{"compound": "BaLa16As15", "space_group": "Fm-3m", "system": "spin polarisation off", "method": "r2SCAN+rVV10", "ρ_calc [g/cc]": 6.86, "atomization energy per atom [eV/atom]": 5.04, "DOS at EF [per eV per atom]": 0.659}
{"compound": "Gd2O2(SO4)", "space_group": "C2/c", "method": "r²SCAN", "ρ_calc [g/cc]": 6.69, "decomposition energy ΔEd (compound minus competing phases) [meV/atom]": -84, "atomization energy per atom [eV/atom]": 6.00}
{"compound": "scheelite-type BiAsO4", "expt.": "density = 7.64 g/cm³ (tetrarooseveltite, scheelite type, from X-ray cell)", "method": "r²SCAN", "ρ_calc [g/cc]": 7.60, "decomposition energy ΔEd (compound minus competing phases) [meV/atom]": -136, "atomization energy per atom [eV/atom]": 4.14}
{"compound": "TiNbTe4", "space_group": "C2/m", "method": "r2SCAN+D4", "ρ_calc [g/cc]": 6.52, "decomposition energy ΔEd (compound minus competing phases) [meV/atom]": 25, "DOS at EF [per eV per atom]": 0.57}
{"compound": "HfCd", "space_group": "P4/nmm", "method": "r²SCAN", "ρ_calc [g/cc]": 11.29, "decomposition energy ΔEd (compound minus competing phases) [meV/atom]": 22, "atomization energy per atom [eV/atom]": 3.79, "DOS at EF [per eV per atom]": 0.47}
{"compound": "Si4C4F", "space_group": "P-3m1", "method": "r2SCAN+rVV10", "ρ_calc [g/cc]": 3.11, "decomposition energy ΔEd (compound minus competing phases) [meV/atom]": 61, "atomization energy per atom [eV/atom]": 6.35}
{"compound": "FeVO3", "space_group": "R-3", "method": "r2SCAN+U", "ρ_calc [g/cc]": 5.07, "decomposition energy ΔEd (compound minus competing phases) [meV/atom]": -1}
{"compound": "Hg2SnGeAs4", "space_group": "I-4", "method": "r2SCAN+rVV10", "ρ_calc [g/cc]": 6.98, "decomposition energy ΔEd (compound minus competing phases) [meV/atom]": 38, "atomization energy per atom [eV/atom]": 2.67, "DOS at EF [per eV per atom]": 0.00}
{"compound": "SrMn3InAl7Te16", "space_group": "P1", "method": "r²SCAN", "ρ_calc [g/cc]": 4.58, "decomposition energy ΔEd (compound minus competing phases) [meV/atom]": 54, "atomization energy per atom [eV/atom]": 3.32}
{"compound": "NaTi2Nb2N5", "space_group": "C2/m", "method": "r²SCAN", "ρ_calc [g/cc]": 6.12, "decomposition energy ΔEd (compound minus competing phases) [meV/atom]": 70, "atomization energy per atom [eV/atom]": 6.09, "DOS at EF [per eV per atom]": 0.27}
{"compound": "TiIr2Zn", "space_group": "Fm-3m", "method": "r²SCAN", "ρ_calc [g/cc]": 14.70, "decomposition energy ΔEd (compound minus competing phases) [meV/atom]": -114, "atomization energy per atom [eV/atom]": 5.90, "DOS at EF [per eV per atom]": 0.08}
{"compound": "TbBiCu2O2S2", "space_group": "P4mm", "method": "HSE06", "ρ_calc [g/cc]": 7.83}
{"compound": "CsTh2I5", "space_group": "Pbcm", "method": "r2SCAN+rVV10", "ρ_calc [g/cc]": 6.32, "atomization energy per atom [eV/atom]": 3.92}
{"compound": "Na3Ga3As4O12", "space_group": "F-43c", "method": "r²SCAN", "ρ_calc [g/cc]": 3.42, "decomposition energy ΔEd (compound minus competing phases) [meV/atom]": 76, "atomization energy per atom [eV/atom]": 4.28}
{"compound": "Ti26Ta3Nb3N32", "space_group": "R3m", "method": "r²SCAN", "ρ_calc [g/cc]": 6.70, "decomposition energy ΔEd (compound minus competing phases) [meV/atom]": 50, "atomization energy per atom [eV/atom]": 6.75, "DOS at EF [per eV per atom]": 0.41}
{"compound": "Sr2OsO6", "space_group": "P42/mnm", "method": "r²SCAN", "ρ_calc [g/cc]": 5.42, "decomposition energy ΔEd (compound minus competing phases) [meV/atom]": 79, "atomization energy per atom [eV/atom]": 5.21}
{"compound": "CuNbSe2", "space_group": "P63mc", "method": "r2SCAN+rVV10", "ρ_calc [g/cc]": 7.00, "decomposition energy ΔEd (compound minus competing phases) [meV/atom]": 59, "atomization energy per atom [eV/atom]": 4.77}
{"compound": "NbMo3B4", "space_group": "Cm", "method": "r²SCAN", "ρ_calc [g/cc]": 8.34, "decomposition energy ΔEd (compound minus competing phases) [meV/atom]": 6, "atomization energy per atom [eV/atom]": 6.61, "DOS at EF [per eV per atom]": 0.41}
{"compound": "Hf3GeSi5", "space_group": "Cmcm", "method": "r²SCAN", "ρ_calc [g/cc]": 8.39, "atomization energy per atom [eV/atom]": 5.69, "DOS at EF [per eV per atom]": 0.21}
{"compound": "HfRe3N6", "space_group": "P63/mcm", "method": "r²SCAN", "ρ_calc [g/cc]": 11.99, "decomposition energy ΔEd (compound minus competing phases) [meV/atom]": -67, "atomization energy per atom [eV/atom]": 6.32, "DOS at EF [per eV per atom]": 0.35}
{"compound": "CsZr4N5", "space_group": "R-3m", "method": "r²SCAN", "ρ_calc [g/cc]": 6.65, "decomposition energy ΔEd (compound minus competing phases) [meV/atom]": 41, "atomization energy per atom [eV/atom]": 6.36, "DOS at EF [per eV per atom]": 0.20}
{"compound": "CsZr3Te2", "space_group": "P4/nmm", "method": "rev-vdW-DF2", "ρ_calc [g/cc]": 4.92, "decomposition energy ΔEd (compound minus competing phases) [meV/atom]": 64, "DOS at EF [per eV per atom]": 0.63}
{"compound": "BaSrPt2O6", "space_group": "P31m", "method": "r²SCAN", "ρ_calc [g/cc]": 7.97, "decomposition energy ΔEd (compound minus competing phases) [meV/atom]": 20, "atomization energy per atom [eV/atom]": 4.93}
{"compound": "Ta4Ru", "space_group": "I4/m", "method": "r²SCAN", "ρ_calc [g/cc]": 16.10, "decomposition energy ΔEd (compound minus competing phases) [meV/atom]": 8, "atomization energy per atom [eV/atom]": 7.88, "DOS at EF [per eV per atom]": 0.57}
{"compound": "Ca(BF4)2", "space_group": "I41/acd", "method": "r²SCAN", "ρ_calc [g/cc]": 2.41, "decomposition energy ΔEd (compound minus competing phases) [meV/atom]": 69, "atomization energy per atom [eV/atom]": 5.35}
{"compound": "NaCa4B3N6", "space_group": "R-3m", "method": "r²SCAN", "ρ_calc [g/cc]": 2.54, "decomposition energy ΔEd (compound minus competing phases) [meV/atom]": -38, "atomization energy per atom [eV/atom]": 5.35}
{"compound": "Ag2Nb2WO8F2", "space_group": "Pc", "method": "r²SCAN", "ρ_calc [g/cc]": 6.63, "atomization energy per atom [eV/atom]": 5.65}
{"compound": "CrVO3", "space_group": "Ibca", "method": "r2SCAN+U", "ρ_calc [g/cc]": 4.91, "decomposition energy ΔEd (compound minus competing phases) [meV/atom]": 24}
{"compound": "Fe4Si", "space_group": "R-3m", "method": "r²SCAN", "ρ_calc [g/cc]": 7.35, "decomposition energy ΔEd (compound minus competing phases) [meV/atom]": -8, "atomization energy per atom [eV/atom]": 4.85, "DOS at EF [per eV per atom]": 0.47}
{"compound": "GaTh2N2", "space_group": "P4/nmm", "method": "LDA", "ρ_calc [g/cc]": 11.33, "decomposition energy ΔEd (compound minus competing phases) [meV/atom]": 99, "DOS at EF [per eV per atom]": 0.37}
{"compound": "Bi23MoAs7Te24Se", "space_group": "Cm", "method": "r2SCAN+rVV10", "ρ_calc [g/cc]": 7.63, "decomposition energy ΔEd (compound minus competing phases) [meV/atom]": 104, "atomization energy per atom [eV/atom]": 2.78, "DOS at EF [per eV per atom]": 0.15}
{"compound": "MgV2O6", "space_group": "C2/c", "method": "r2SCAN+U", "ρ_calc [g/cc]": 3.04, "decomposition energy ΔEd (compound minus competing phases) [meV/atom]": -11}